DFT results

tetragonal Al1 Ca2 Ga3 Pd4 (#115)
functional: r2SCAN meta-GGA
absorption of a small sphere in water (400 to 700 nm): 33 μm²/μm³
absorption of a small sphere in water (700 to 1350 nm): 3.7 μm²/μm³

CdGeI4 (C2/m)
functional: HSE06 hybrid DFT
theoretical least direct gap: 2.87 eV
theoretical band gap with spin-orbit coupling: 2.61 eV
theoretical least direct gap with spin-orbit coupling: 2.75 eV

cubic Ba1 F6 Rb1 (#200)
functional: r2SCAN meta-GGA
distance to the next valence band of its spin: 0.00 eV

monoclinic F12 Fe3 Rb4 (#12)
functional: r2SCAN+U shifted to the HSE06 gap
refractive index at long wavelengths: 1.54
electronic permittivity: 2.39
refractive index at 589 nm: 1.56
birefringence at long wavelengths: 0.014
birefringence at 589 nm: 0.016
onset of direct absorption at 1 per μm: 4.61 eV

cubic Al1 Pt1 Y4 (#216)
functional: r2SCAN meta-GGA
electrons per atom (filled shells, Y 4d): 2.0
band centre from the Fermi level (filled shells, Y 4d): -1.68 eV
electrons per atom (filled shells, Pt 5d): 8.9
band centre from the Fermi level (filled shells, Pt 5d): -3.88 eV
electrons per atom (filled shells, Al 3p): 2.4
band centre from the Fermi level (filled shells, Al 3p): -2.11 eV

K5BiO5 (C2)
functional: r2SCAN meta-GGA
mean electron effective mass: 0.56 m_e

PbAuF4 (P-1)
functional: r2SCAN+rVV10 shifted to the HSE06 gap
refractive index at long wavelengths: 2.05
electronic permittivity: 4.22
refractive index at 589 nm: 2.24
birefringence at long wavelengths: 0.578
birefringence at 589 nm: 0.913
onset of direct absorption at 1 per μm: 2.51 eV

tetragonal Cu1 Ga3 Sr2 Zn4 (#115)
functional: r2SCAN meta-GGA
mean Bader charge (Sr): 1.37 e
mean Bader charge (Cu): -0.34 e
mean Bader charge (Zn): -0.25 e
mean Bader charge (Ga): -0.47 e

CrMnRhGe (F-43m)
functional: r2SCAN + spin-orbit coupling
spin magnetisation: 0.34 T

orthorhombic C13H10Br2N2O (#18)
functional: r2SCAN+rVV10
formation energy: -0.09 eV/atom

triclinic Ag2 Ba1 Se3 Si1 Te1 (#1)
functional: r2SCAN+rVV10
band centre from the valence band top (filled shells, Te 5s): -11.77 eV
electrons per atom (filled shells, Te 5p): 4.7
band centre from the valence band top (filled shells, Te 5p): -3.24 eV
electrons per atom (filled shells, Se 4p): 4.8
band centre from the valence band top (filled shells, Se 4p): -3.66 eV

trigonal Ge1 Li1 Sb1 Te3 (#156)
functional: r2SCAN shifted to the HSE06 gap + spin-orbit coupling
refractive index at 589 nm (across c): 5.67
refractive index at 589 nm (along c): 7.30